First-principles data

PBEsol on HSE06 geometries gives C on O's site next to interstitial K in alpha-quartz SiO2 in P3221 (charge +1, spin 1, about C1 symmetry, nucleus: Si with 4 O at 1.61 to 1.62 Å, 4.32 Å from the atom with the most spin) (remark: the isotropic part lacks core polarization) a ²⁹Si isotropic hyperfine coupling constant of -4.83 MHz and an anisotropic HF interaction constant b for ²⁹Si (defined by A∥ = a + 2b) of -0.49 MHz.

hybrid DFT (HSE06) predicts that Au on Si's site in 4H-SiC in P63mc (4H polytype, charge -1, spin 1, on the hexagonal site of Si, about Cs symmetry, nucleus: Si with 4 C at 1.82 to 1.89 Å, 3.16 Å from the atom with the most spin) (remark: the ground state is unsure; the isotropic part lacks core polarization) has a ²⁹Si isotropic hyperfine coupling constant of 7.67 MHz and an anisotropic HF interaction constant b for ²⁹Si (defined by A∥ = a + 2b) of 0.23 MHz.

hybrid DFT (HSE06) predicts that Sn on Si's site next to interstitial Cr in diamond cubic Si in Fd-3m (charge +1, spin 5/2, about C2v symmetry, nucleus: Si with 4 Si at 2.34 to 2.36 Å, 4.54 Å from the atom with the most spin, mean of 4 alike) (remark: the isotropic part lacks core polarization) has a ²⁹Si isotropic hyperfine coupling constant of -2.52 MHz and an anisotropic HF interaction constant b for ²⁹Si (defined by A∥ = a + 2b) of -0.21 MHz.

r2SCAN on HSE06 geometries gives Tc on Si's site in β-Si3N4 in P63/m (charge +1, spin 1, about Cs symmetry, nucleus: Si with 4 N at 1.72 to 1.73 Å, 3.0 Å from the atom with the most spin, mean of 2 alike) (remark: the isotropic part lacks core polarization) a ²⁹Si isotropic hyperfine coupling constant of -8.65 MHz and an anisotropic HF interaction constant b for ²⁹Si (defined by A∥ = a + 2b) of -1.13 MHz.

r2SCAN on HSE06 geometries predicts that a Mg atom occupying an Al lattice site next to a Si atom occupying an Al lattice site (MgAl–SiAl) in θ-alumina in C2/m (charge +1, spin 1/2, on the Al site with 4 O at a mean 1.77 Å and the Al site with 6 O at a mean 1.93 Å, about C1 symmetry, nucleus: Si with 4 O at 1.62 to 1.67 Å, part of the defect, 4.38 Å from the atom with the most spin) (remark: HSE06, which gave the structure, may spread the hole too far; the isotropic part lacks core polarization) has a ²⁹Si isotropic hyperfine coupling constant of 0.32 MHz and an anisotropic HF interaction constant b for ²⁹Si (defined by A∥ = a + 2b) of -0.17 MHz.

DD-PBE0 on HSE06 geometries gives F on O's site next to interstitial H in ZrSiO4 in I41/amd (charge -1, spin 1/2, about C1 symmetry, nucleus: Si with 1 H at 1.46 Å, 3 O at 1.65 to 1.68 Å and 1 F at 1.96 Å, 3.63 Å from the atom with the most spin) (remark: the isotropic part lacks core polarization) a ²⁹Si isotropic hyperfine coupling constant of -61.9 MHz and an anisotropic HF interaction constant b for ²⁹Si (defined by A∥ = a + 2b) of -1.86 MHz.

r2SCAN on HSE06 geometries gives a Mn atom occupying a Hf lattice site (MnHf) in hafnium silicate in I41/amd (charge 0, spin 3/2, about C2v symmetry, nucleus: Si with 4 O at 1.63 to 1.64 Å, 3.68 Å from the atom with the most spin, mean of 2 alike) (remark: the isotropic part lacks core polarization) a ²⁹Si isotropic hyperfine coupling constant of -3.92 MHz and an anisotropic HF interaction constant b for ²⁹Si (defined by A∥ = a + 2b) of -0.50 MHz.

DD-PBE0 on HSE06 geometries predicts that a Cr atom occupying a Si lattice site (CrSi) in sinoite (disilicon dinitride oxide) (charge -2, spin 2, about C1 symmetry, nucleus: Si with 1 O at 1.63 Å and 3 N at 1.64 to 1.74 Å, 3.04 Å from the atom with the most spin) (remark: the isotropic part lacks core polarization) has a ²⁹Si isotropic hyperfine coupling constant of -7.85 MHz and an anisotropic HF interaction constant b for ²⁹Si (defined by A∥ = a + 2b) of -0.61 MHz.

DD-PBE0 on HSE06 geometries predicts that a Si atom occupying a Hf lattice site next to an O vacancy defect (SiHf–VO) in HZO in Pc (polar orthorhombic phase, Hf and Zr in alternate (001) planes, charge +1, spin 1/2, on the O site with 2 Hf and 2 Zr at a mean 2.19 Å, about C1 symmetry, nucleus: Si with 5 O at 1.72 to 1.87 Å, part of the defect, 3.79 Å from the atom with the most spin) (remark: this charge is never the stable one; the isotropic part lacks core polarization) has a ²⁹Si isotropic hyperfine coupling constant of -6.28 MHz and an anisotropic HF interaction constant b for ²⁹Si (defined by A∥ = a + 2b) of -0.38 MHz.

hybrid DFT (HSE06) predicts that Nb on Zr's site next to Si on Zr's site in monoclinic ZrO2 in P21/c (charge -1, spin 1, about C1 symmetry, nucleus: Si with 4 O at 1.65 to 1.69 Å, part of the defect, 3.6 Å from the atom with the most spin) (remark: the isotropic part lacks core polarization) has a ²⁹Si isotropic hyperfine coupling constant of -9.19 MHz and an anisotropic HF interaction constant b for ²⁹Si (defined by A∥ = a + 2b) of -0.54 MHz.

r2SCAN on HSE06 geometries predicts that Se on Si's site in zinc-blende SiGe in F-43m (an ordered alloy, charge +1, spin 1/2, about Td symmetry, nucleus: Si with 4 Ge at 2.38 to 2.40 Å, 2.38 Å from the atom with the most spin, mean of 12 alike) (remark: the isotropic part lacks core polarization) has a ²⁹Si isotropic hyperfine coupling constant of 5.44 MHz and an anisotropic HF interaction constant b for ²⁹Si (defined by A∥ = a + 2b) of 0.20 MHz.